Compound & Case & Theory & Distance from the Cu center to the ligand's coordinated ring nitrogen [Å] & Length of the shortest Cu–OH₂ bond [Å] & Longest Cu–OH2 bond length [Å] \\
\hline
aqueous [Cu(C6H5N3)2(H2O)4]²⁺ & octahedral, doublet, ligand bound by 2 ring N, protonated at ring N ×2; ligand, in any protonation state: benzotriazole & B3LYP-D4/C-PCM with no outer waters & 2.005 & 2.053 & 2.375 \\